DFT results

formula	space group	system	method	remark	result
zinc-blende SiGe	F-43m	B on Si's site next to a vacancy of Si, an ordered alloy, net spin 2 μB at charge -1 and 1 μB at charge -2	DD-r2SCAN	the spin is unsure; the pair isn't bound at some charges; such values missed their lab check	relaxation energy (charge -1, from the geometry of charge -2) 0.13 eV; Huang Rhys factor (charge -1, from the geometry of charge -2) 9.5; effective phonon energy (charge -1, along the -1/-2 configuration coordinate) 14 meV; relaxation energy (charge -2, from the geometry of charge -1) 0.14 eV; Huang Rhys factor (charge -2, from the geometry of charge -1) 9.6; effective phonon energy (charge -2, along the -1/-2 configuration coordinate) 15 meV
oxidation of the In–P bond in the InP cluster model In(OH)₂(H₂O)-PH₂ by H₂O₂ in aqueous solution	-	with 4 extra water molecules treated explicitly, 1 mol L⁻¹ etchant, oxidation via a multistep mechanism	LC-ωPBE-D3(BJ)/SMD//B3LYP-D4	this method missed its lab check; the change with temperature is unreliable; B3LYP-D4 and ωB97M-V disagree, so the saddle may be misplaced; the metal has fewer neighbors than in many solids, so may react far more easily than its film; the metal may hold too few waters; ωB97M-V's barriers on metals are below measured ones	log10 of the Eyring rate per bond in s⁻¹ (80 °C, 1 mol/L of etchant) -7.3
Cl diffusion along the coherent interface of Ir(111) with Ru(0001)	-	matched at 1:1 surface cells, rotated by 0°, Ru strained by 0.5% and 0.5%	r2SCAN meta-GGA	this method missed its lab check; an idealized interface	energy of the substitutional Cl above the most stable state of Cl there 0.00 eV; energy of the pair of substitutional Cl and a vacancy on Ir sites above the most stable state of Cl there 0.33 eV
α-quartz SiO₂	-	sodium-hafnium pair (Naᵢ–Hf_{Si}), charge 0, spin 1/2, about C1 symmetry, nucleus: O with 1 Si at 1.60 Å and 1 Hf at 1.95 Å, 1.95 Å from the atom with the most spin	HSE06 hybrid DFT	this charge is never the stable one	principal ¹⁷O hyperfine value (smallest in size) -6.08 MHz; principal ¹⁷O hyperfine value (middle in size) -7.56 MHz; principal ¹⁷O hyperfine value (largest in size) -13.2 MHz; core-polarization part of the isotropic ¹⁷O hyperfine coupling 0.77 MHz
Ge at the coincidence interface of Ir(111) with O-terminated α-quartz SiO2(0001)	-	one solute atom per 0.83 nm², matched at 13:4 surface cells, rotated by 13.9°, SiO2 strained by -0.4% and -0.4%	r2SCAN meta-GGA	not checked against measurements; an idealized interface, with no sites tried inside the SiO2; the partner has distorted; may depend strongly on the coverage; the fracture surfaces are metastable; the bare oxygen-rich face may have a lower form	free-surface segregation energy from a substitutional site in bulk Ir (negative if bound) (solute on the Ir fracture surface) -1.89 eV
GaN	-	manganese-boron pair (Mn_{Ga}–B_{Ga}), charge -1, spin 5/2, about C1 symmetry, nucleus: Ga with 4 N at 1.90 to 1.96 Å, 3.24 Å from the atom with the most spin	PBEsol on HSE06 geometries	the isotropic part lacks core polarization	isotropic ⁶⁹Ga hyperfine coupling a 13.6 MHz; axial ⁶⁹Ga hyperfine coupling b (A∥ = a + 2b) 0.61 MHz
IrO2	P42/mnm	dissolved Mg, rich limits set by the pure elements or spontaneous vacancies, ignoring other compounds	PBEsol on r2SCAN geometries	the same calculation in r2SCAN missed its lab check; this route is in doubt	equilibrium activation energy of diffusion by Ir vacancies, from its most stable site (Ir-rich) 7.99 eV; equilibrium activation energy of diffusion by Ir vacancies, from its most stable site (O-rich) 5.33 eV
non-crystalline Ga-Zn oxide of metal composition Ga:Zn = 2:1	-	Ga atom (bonded to 4 O; 2.51 Å from the defect) at interstitial H (charge +1; as a hydroxyl; nearest metals Zn at 2.4 Å, Ga at 2.5 Å, Ga at 2.8 Å, Ga at 2.8 Å and Ga at 2.9 Å)	HSE06 on r2SCAN geometries	such values missed their lab check; a learned potential made the glass; includes a lasting rearrangement of the glass	quadrupole coupling C_Q of ⁷¹Ga -14.5 MHz
hydroxyl-covered anatase TiO₂(001) with a terminal OH density of 4.7 × 10¹⁴ cm⁻²	-	Ti atom (in Cl2HOTi; bonded to O and 2 Cl, and to 2 O of the surface) of the adsorbed product of the step O-TiCl3* + H2O → O-TiCl2(OH)* + HCl (earlier: TiCl4 binds at O-H and loses Cl as HCl), adsorbate coverage of 0.78 per nm²	r2SCAN ΔSCF on r2SCAN+rVV10 geometries	not checked against measurements; the real surface's full reconstruction is left out; the product may have lower forms; less sure for a transition metal in a compound	core-level Ti 2p3/2 binding-energy shift (relative to Ti bonded to 4 Cl in gaseous TiCl4) -1.62 eV; initial-state part of the Ti 2p3/2 shift (relative to Ti bonded to 4 Cl in gaseous TiCl4) -0.42 eV
the gas-phase protolysis MoH2Cp2 + CH3CH2OH → MoH(CH3CH2O)Cp2 + H2	-	-	r2SCAN-D4//ωB97X-D3(BJ)	the same calculation in ωB97M-V missed its lab check on transition metals' reaction enthalpies	reaction enthalpy at 298 K 10.1 kJ/mol
one S atom on free-standing monolayer h-BN, single B vacancy with 3 rim atoms replaced by O	-	activated complex for permeation	HSE06-D3(BJ) on r2SCAN+rVV10 geometries	bonds of the sheet break open	calculated gap between the filled and empty levels at Γ (in a periodic sheet of 71 atoms) 4.08 eV
Hf₀.₇₅Zr₀.₂₅O₂ (polar orthorhombic Pca2₁) doped with Gd on 6.25% of the cation sublattice and charge-balanced by vacancies on 1.56% of O sites	-	zero stress, single Hf₂₃Zr₇Gd₂O₆₃ SQS, homogeneous polarization switching via Pbcm, O ions crossing the cation planes	HSE06 on r2SCAN+rVV10 geometries	not checked against measurements	switching barrier 179.9 meV per formula unit